DFT results

* C15 MgZn2: GGA-PBEsol (remark: without LO-TO splitting) highest zone-center phonon frequency 277 cm-1